DFT results

## AlHgRbF$_{6}$ (space group P312, no. 149)
HISS+SOC results
calculated bandgap: 6.13 eV